Simulation summary

Q: What does HSE06 give for La8Pt2Se2TeS3 in C2/m?
A: The mean density of states in a window of roughly ±0.4 eV centred on EF is 0.511 states/eV per atom.

Task: estimate the SCAN result for Ti3Zr3C2N4 in Pmm2, #25.
Answer: mean density of states in a window of roughly ±0.4 eV centred on EF 0.328 states/eV per atom